{"compound": "monoclinic C4H7BrINSe2", "space_group": "Cc", "system": "at the lattice parameters of C4H7BrINS2", "method": "HSE06 hybrid DFT", "effective mass of electrons [m_0]": 3.24}
{"compound": "triclinic C4H5N3O2", "space_group": "P1", "system": "4 GPa", "method": "BLYP+D3", "remark": "doubtful", "effective mass of electrons [m_0]": 2.71}
{"compound": "orthorhombic C1 F1 I3", "space_group": "Pnma", "system": "at the lattice parameters of CBr3F", "method": "rVV10", "effective mass of electrons [m_0]": 0.64}
{"compound": "C6N6O3", "space_group": "P21", "method": "BEEF-vdW", "effective mass of electrons [m_0]": 2.67}
{"compound": "BaBiAlS4", "space_group": "C2/m", "method": "DFT-LDA", "remark": "doubtful", "effective mass of electrons [m_0]": 0.43}
{"compound": "rhombohedral La1 Mg2 O6 Ta1", "space_group": "R3", "method": "GGA-PBEsol", "remark": "doubtful", "effective mass of electrons [m_0]": 2.44}
{"compound": "tetragonal MgC2 (magnesium acetylide)", "space_group": "P42/mnm", "system": "under biaxial strain of -0.75% in the (110) plane", "method": "GGA-PBEsol", "effective mass of electrons [m_0]": 0.42}
{"compound": "rhombohedral C4 Cl3 Co1 O4 Pb1", "space_group": "R3", "method": "mBJ", "effective mass of electrons [m_0]": 5.39}
{"compound": "SnZnSSe", "space_group": "P3m1", "system": "+1% biaxial strain in the (0001) plane", "method": "rev-vdW-DF2", "effective mass of electrons [m_0]": 0.13}
{"compound": "tetragonal Al1 Mg1 Sc1 Te4", "space_group": "I-4", "method": "r2SCAN meta-GGA", "effective mass of electrons [m_0]": 0.57}
{"compound": "trigonal Br6 Ni2 Zn1", "space_group": "P-31m", "method": "SCAN", "remark": "doubtful", "effective mass of electrons [m_0]": 1.80}
{"compound": "monoclinic Ag1 Mg1 O2 P1 S2", "space_group": "C2", "method": "GGA-PBEsol", "effective mass of electrons [m_0]": 0.35}